Calculated properties

Compound; Space group; Method; Mean free path of electrons at 300 K in r2SCAN [nm]
B2 PdIn; -; phonons alone in r2SCAN, at 300 K; 9.8
SrC6F; P63/mmc; phonons alone in r2SCAN, at 300 K; 18.4